First-principles data

Within rev-vdW-DF2, Sc2H2IBr3 (P3m1) is found to have an energy of formation of -1.48 eV/atom.
Within SevenNet-0 (machine-learned potential), CuAgHgSnTe4 (I-4) is found to have an energy of formation of -0.19 eV/atom.
B7N3Sb2As2 (P1) was studied in PBEsol+D3 (remark: doubtful: it includes the strain energy of another functional's geometry), where its energy of formation equals 0.18 eV/atom.
Within HSE, ZrHf4STe9 (Cm) (remark: doubtful: it includes the strain energy of another functional's geometry) is found to have an energy of formation of -1.08 eV/atom.
Within HSE, FeCo3Ni (Pmm2) (remark: not the ground state; doubtful: it includes the strain energy of another functional's geometry) is found to have an energy of formation of 0.11 eV/atom.
Within r²SCAN+rVV10, intermetallic TiNi2Al5 (Cm) is found to have an energy of formation of -0.36 eV/atom.
Mn3Fe2Pt (P3m1) was studied in AM05 (remark: not the ground state; doubtful: it includes the strain energy of another functional's geometry), where its energy of formation equals 0.42 eV/atom.
intermetallic LaAu2CdGa2 (P-3m1) was studied in TM (remark: doubtful: the cell isn't fully relaxed), where its energy of formation equals -0.53 eV/atom.